Computed values

* Sc2Pd9Pt (P4/mmm, No. 123): r2SCAN E_f -0.59 eV atom⁻¹